Simulation summary

| compound | space group | system | method | remark | formation energy [eV] |
|---|---|---|---|---|---|
| BaSe3 (barium triselenide) | P-42_1m | neutral vacancy on the selenium sublattice (6-fold site), 32-atom cell, Se-rich | DFT-r2SCAN | - | 0.9 |
| K4NaCl5 | I4/m | neutral H interstitial, 30-atom cell, from the pure elements | DFT-PBEsol | - | 2.3 |
| Si8TaW3 | Pmmm | neutral vacancy on the silicon sublattice (next to 5 Si, 2 Ta and 3 W), 24-atom cell, from the pure elements | PET-MAD-S 1.6 (machine-learned potential) | - | 2.1 |
| ordered Mg0.5Zn0.5O | P-4m2 | neutral vacancy on the magnesium sublattice, 32-atom cell, from the pure elements | revPBE | doubtful: it includes the strain energy of another functional's geometry | 8.2 |
| CdAs2O6 (cadmium metaarsenate) | P-31m | neutral vacancy on the arsenic sublattice, 27-atom cell, from the pure elements | SevenNet-0 (machine-learned potential) | - | 10.9 |
| Cu2MgSnTe4 | I-4 | neutral vacancy on the copper sublattice (site 2 of 2), 32-atom cell, from the pure elements | RPBE | doubtful: it includes the strain energy of another functional's geometry | 0.4 |
| WS2 (tungsten disulfide) | P6_3/mmc | neutral vacancy on the sulfur sublattice, 24-atom cell, W-rich | DFT-PBEsol | doubtful: it includes the strain energy of another functional's geometry | 2.0 |
| MoS2Te2W | P-6m2 | neutral vacancy on the sulfur sublattice, 24-atom cell, from the pure elements | MACE-MPA-0+D3(BJ) (machine-learned potential) | - | 3.7 |
| Mo4S2SeTe5 | Pm | neutral vacancy on the tellurium sublattice (site 5 of 5), 24-atom cell, from the pure elements | rVV10 | doubtful: it includes the strain energy of another functional's geometry | 2.2 |
| N2OSiTi | Cc | neutral vacancy on the nitrogen sublattice (next to 2 Si and 1 Ti), 30-atom cell, from the pure elements | DFT-PBEsol | - | 4.3 |
| 2H-silicon carbide | P6_3mc | neutral antisite carbon on the silicon sublattice, under -0.75% of biaxial strain in the (0001) plane, 36-atom cell, C-rich | MACE-MPA-0 (machine-learned potential) | - | 3.1 |
| silicon-XII | - | neutral monovacancy (site 2 of 2), 32-atom cell, from the pure elements | WC | - | 2.4 |